According to PBE0-D3(BJ)//ωB97X-D3(BJ), TaO(NH2)2⁻ formation through loss of neutral NH2 in DEA to gaseous TaO(NH2)3 (remark: not checked against measurements) has a 0 K thermochemical threshold energy of 3.70 eV.

At the ωB97M-V//ωB97X-D3(BJ) level, the dissociative ionization channel Pd(allyl)(g) + e⁻ → Pd⁺(g) + allyl(g) + 2 e⁻ (remark: not checked against measurements) shows a 0 K thermochemical threshold energy of 9.74 eV.

According to ωB97M-V//ωB97X-D3(BJ), ZrCl4⁻ formation through loss of neutral NH3 in DEA to gaseous ZrCl4(NH3) (remark: not checked against measurements) has a 0 K thermochemical threshold energy of -0.74 eV.

At the PBE0-D3(BJ)//ωB97X-D3(BJ) level, the gas-phase dissociative electron attachment e⁻ + ScMe2(OH) → ScMe2 + OH⁻ (remark: not checked against measurements) shows a 0 K thermochemical threshold energy of 3.75 eV.

At the B2GP-PLYP-D3(BJ)//ωB97X-D3(BJ) level, the gas-phase ion-pair formation e⁻ + CH2FCF3 → CF3CH2⁺ (rearranged) + F⁻ + e⁻ (parent molecule: 1,1,1,2-tetrafluoroethane) (remark: not checked against measurements) shows a 0 K thermochemical threshold energy of 10.24 eV.

At the r2SCAN-D4//ωB97X-D3(BJ) level, the gas-phase dissociative ionization e⁻ + ZnEtPh → ZnEt⁺ + Ph + 2 e⁻ (remark: not checked against measurements) shows a 0 K thermochemical threshold energy of 10.31 eV.

According to B2GP-PLYP-D3(BJ)//ωB97X-D3(BJ), dissociative ionization of gas-phase SiH3(NC4H8) by electron impact to give SiH2(NC4H8)⁺ + H + 2e⁻ (ligand: pyrrolidino) (remark: not checked against measurements) has a 0 K thermochemical threshold energy of 9.75 eV.

At the r2SCAN-D4//ωB97X-D3(BJ) level, the gas-phase ion-pair formation e⁻ + HfCp2(NH2) → HfCp(NH2)⁺ + Cp⁻ + e⁻ (remark: not checked against measurements) shows a 0 K thermochemical threshold energy of 8.81 eV.

According to r2SCAN-D4//ωB97X-D3(BJ), the gas-phase dissociative ionization e⁻ + ZrCp(NH2)3 → ZrCp(NH2)2 + NH2⁺ + 2 e⁻ (remark: not checked against measurements) has a 0 K thermochemical threshold energy of 14.94 eV.

According to ωB97M-V//ωB97X-D3(BJ), the gas-phase dissociative electron attachment e⁻ + RuCpMe(CO)2 → RuMe(CO)2 + Cp⁻ (remark: not checked against measurements) has a 0 K thermochemical threshold energy of 2.41 eV.

According to B2GP-PLYP-D3(BJ)//ωB97X-D3(BJ), the electron-induced dipolar dissociation of gaseous SeOBr2 into Br⁻ and SeOBr⁺ (remark: not checked against measurements) has a 0 K thermochemical threshold energy of 7.68 eV.

According to PBE0-D3(BJ)//ωB97X-D3(BJ), the gas-phase dissociative electron attachment e⁻ + Ta(NtBu)(OH)3 → Ta(OH)3⁻ + NtBu (remark: not checked against measurements) has a 0 K thermochemical threshold energy of 5.85 eV.

At the r2SCAN-D4//ωB97X-D3(BJ) level, the gas-phase dissociative electron attachment e⁻ + n-C3F7OCH3 → CH3OCFCF2CF3⁻ + F (parent molecule: heptafluoropropyl methyl ether) (remark: not checked against measurements) shows a 0 K thermochemical threshold energy of 3.62 eV.

At the ωB97M-V//ωB97X-D3(BJ) level, the gas-phase ion-pair formation e⁻ + AlH2Et → AlHEt⁺ + H⁻ + e⁻ (remark: not checked against measurements) shows a 0 K thermochemical threshold energy of 9.27 eV.

According to CCSD(T)//ωB97X-D3(BJ), the gas-phase dissociative electron attachment e⁻ + MeCH=NH → CH2CHNH + H⁻ (parent molecule: ethanimine) (remark: not checked against measurements) has a 0 K thermochemical threshold energy of 3.19 eV.

At the ωB97M-V//ωB97X-D3(BJ) level, the gas-phase dissociative electron attachment e⁻ + Co(O)H2 → Co(O)H + H⁻ (remark: not checked against measurements; the double hybrid and the other functionals disagree; a species has a lower, rearranged form; the neutral has a lower form) shows a 0 K thermochemical threshold energy of 0.62 eV.

At the r2SCAN-D4//ωB97X-D3(BJ) level, the electron-induced dipolar dissociation of gaseous C2F5CN into F⁻ and CF3CFCN⁺ (parent molecule: pentafluoropropionitrile) (remark: not checked against measurements) shows a 0 K thermochemical threshold energy of 11.29 eV.

According to ωB97M-V//ωB97X-D3(BJ), the fragmentation of gaseous BH(OH)2 into BH(OH) and OH⁻ upon electron capture (remark: not checked against measurements) has a 0 K thermochemical threshold energy of 4.70 eV.

At the CCSD(T)//ωB97X-D3(BJ) level, the gas-phase ion-pair formation e⁻ + SeMe(iPr) → Se(iPr)⁻ + CH3⁺ + e⁻ (remark: not checked against measurements) shows a 0 K thermochemical threshold energy of 10.56 eV.

At the B2GP-PLYP-D3(BJ)//ωB97X-D3(BJ) level, the gas-phase dissociative ionization e⁻ + Ga(OiPr)2 → Ga(OiPr)⁺ + OiPr + 2 e⁻ (remark: not checked against measurements) shows a 0 K thermochemical threshold energy of 10.55 eV.

According to r2SCAN-D4//ωB97X-D3(BJ), the gas-phase dissociative electron attachment e⁻ + SiH3(NiPr2) → SiH2(NiPr2)⁻ + H (remark: not checked against measurements) has a 0 K thermochemical threshold energy of 2.60 eV.

At the B2GP-PLYP-D3(BJ)//ωB97X-D3(BJ) level, the loss of Cl⁻ from SiCl4 on gas-phase electron attachment to leave neutral SiCl3 (remark: not checked against measurements) shows a 0 K thermochemical threshold energy of 1.08 eV.

According to ωB97M-V//ωB97X-D3(BJ), electron-impact cracking of Mo(PF3)4 gas to Mo(PF3)3⁺ + PF3 + 2e⁻ (remark: not checked against measurements) has a 0 K thermochemical threshold energy of 9.39 eV.

According to ωB97M-V//ωB97X-D3(BJ), the electron-induced dipolar dissociation of gaseous ScOF into O⁻ and ScF⁺ (remark: not checked against measurements; unsure, as CCSD(T) disagrees) has a 0 K thermochemical threshold energy of 11.56 eV.

According to r2SCAN-D4//ωB97X-D3(BJ), the electron-induced dipolar dissociation of gaseous PbH2 into H⁻ and PbH⁺ (remark: not checked against measurements) has a 0 K thermochemical threshold energy of 8.83 eV.

At the ωB97M-V//ωB97X-D3(BJ) level, the gas-phase dissociative ionization e⁻ + SiH2(OEt)2 → SiH2(OEt) + OEt⁺ (rearranged) + 2 e⁻ (remark: not checked against measurements) shows a 0 K thermochemical threshold energy of 11.29 eV.

According to PBE0-D3(BJ)//ωB97X-D3(BJ), the gas-phase dissociative ionization e⁻ + SeCl(NHMe) → SeCl⁺ + NHMe + 2 e⁻ (remark: not checked against measurements) has a 0 K thermochemical threshold energy of 11.73 eV.

At the ωB97M-V//ωB97X-D3(BJ) level, the gas-phase dissociative ionization e⁻ + SiH2Et2 → SiHEt2 + H⁺ + 2 e⁻ (remark: not checked against measurements) shows a 0 K thermochemical threshold energy of 17.46 eV.

According to CCSD(T)//ωB97X-D3(BJ), the gas-phase dissociative electron attachment e⁻ + GeMeI3 → GeI3⁻ + CH3 (remark: not checked against measurements) has a 0 K thermochemical threshold energy of -0.76 eV.

At the PBE0-D3(BJ)//ωB97X-D3(BJ) level, the gas-phase dissociative ionization e⁻ + Sn(OtBu) → Sn⁺ + OtBu + 2 e⁻ (remark: not checked against measurements) shows a 0 K thermochemical threshold energy of 10.28 eV.

At the CCSD(T)//ωB97X-D3(BJ) level, the gas-phase dissociative ionization e⁻ + AsO2 → AsO + O⁺ + 2 e⁻ (remark: not checked against measurements) shows a 0 K thermochemical threshold energy of 17.13 eV.

According to B2GP-PLYP-D3(BJ)//ωB97X-D3(BJ), the gas-phase dissociative ionization e⁻ + CoCp(CO)(NH3) → CoCp(CO) + NH3⁺ + 2 e⁻ (remark: not checked against measurements; a ground state's spin is unsure; spin-contaminated) has a 0 K thermochemical threshold energy of 9.89 eV.